Computed values

We ran r2SCAN on Zr substituting for Co in Fe2CoGe (F-43m) (1 in 8) and found that its density of states within about 0.4 eV of the Fermi level is 0.595 states/eV per atom, its spin polarisation near the Fermi level is -37.80 % and its largest spin moment on one atom is 2.943 μB. We ran OFR2 on Si at the Co position (Si_Co) in delafossite PdCoO₂ (1 out of 7) and found that its density of states within about 0.4 eV of the Fermi level is 0.353 states/eV per atom.